Task: estimate the PBEsol on HSE06 geometries result for a Tc_Zr center in m-zirconia (charge -1, spin 1, about C1 symmetry, nucleus: Tc with 6 O at 2.00 to 2.22 Å, part of the defect and with the most spin) (remark: transition-metal guests' couplings missed their lab check; the orbital term is left out, and may be large).
Answer: a_iso for technetium-99 -230 MHz and ⁹⁹Tc dipolar hyperfine constant b (A∥ = a + 2b) 71.5 MHz